DFT results

According to r²SCAN, Ni3GaSb (P-6m2) has a shear modulus of 70 GPa and a modulus of elasticity in tension of 183 GPa. At the HSE06 level, Sr2SiO4 (distrontium silicate) (Pnma) shows a volume per atom of 16.1 Å³ per atom. According to HSEsol, Sr4Ti3GeO12 (P4/m) has a density of 5.57 g cm⁻³ and an energy relative to competing phases of 2 meV atom⁻¹. At the optB86b-vdW level, 3R-molybdenum(IV) telluride shows a density of 7.63 g cm⁻³ and an energy relative to competing phases of -74 meV atom⁻¹. Experimentally, MoTe2 (2H (α), P63/mmc) has a density of 7.8 g/cm³. At the r²SCAN+D4 level, (H3O)UO2(HSeO3)(SeO4) (P21/c) shows a shear modulus of 11 GPa and a modulus of elasticity in tension of 28 GPa. According to r²SCAN+U, V5O12 (P-1) has a density of 3.56 g cm⁻³ and an energy relative to competing phases of 23 meV atom⁻¹. According to r²SCAN+rVV10, Sr2Eu2Te3 (R-3m) has a shear modulus of 18 GPa and a modulus of elasticity in tension of 45 GPa. According to r²SCAN+rVV10, Li2MgSnSe4 (Aem2) has a net magnetic moment μ of 0.00 Bohr magnetons per atom. At the r²SCAN level, IrPd12Pt12Cu7 (P4/mmm) shows a volume per atom of 14.3 Å³ per atom. According to r²SCAN, ErIr2Al3 (P6/mmm) (remark: 4f moments left out) has a net magnetic moment μ of 0.00 Bohr magnetons per atom. According to r²SCAN, a (213)-oriented surface of ZnBeSnSiN4 (I-4) (remark: may be polar) has a specific surface energy of 2.31 J m⁻². According to r²SCAN, Ta4RePt2 (P4/nmm) has a bulk modulus B_0 of 253 GPa.